Compound & System & Functional & Remark & Result \\
\hline
free-standing HfO$_2$ slab (parent phase: non-polar orthorhombic Pbcn, orientation: (001), cation layers: 4) & indexed on a 4.9 × 5.7 × 5.2 Å cell, bare & one-shot HSE06 on r2SCAN+rVV10 orbitals and geometries & not checked against measurements; the k-mesh can miss a band edge & two-surface average ionization energy (IE) 7.65 eV; electron affinity χ (two-surface average) 2.49 eV; calculated electronic band gap (counting any surface states) 5.16 eV \\
a free-standing (111) film of 5 cation layers cut from polar orthorhombic (Pca21) ZrO2 & polar axis c, with 1 HF taken up on each face per 46 Å² cell & r2SCAN+rVV10 & not checked against measurements; it may have no barrier to the lower form; sensitive to the arrangement of H; only metastable; the k-mesh can miss a band edge & ionization potential of the positively poled surface 6.24 eV; ionization potential (IP) of the negative polar face 7.72 eV; electron affinity χ of the positively poled surface 3.16 eV; χ (P⁻ surface) 4.64 eV; calculated electronic band gap (counting any surface states) 3.08 eV \\
substrate-free Hf$_{0.5}$Zr$_{0.5}$O$_2$ film with a thickness of 6 cation layers, cut parallel to the (001) plane of the polar Pca21 crystal & polar axis c, Hf and Zr in alternate planes, with 4 H2O taken up on each face and 1 × (H⁺ taken off on the positive face and H⁺ added on the negative face) per 26 Å² cell & r2SCAN+rVV10 & the same calculation in HSE06 missed its lab check; some molecules are loosely bound and turn easily; sensitive to the arrangement of H; the k-mesh can miss a band edge & IE from the bulk valence band edge (P⁺ face) 6.57 eV; bulk-referenced ionization potential of the negatively polarized surface 6.72 eV \\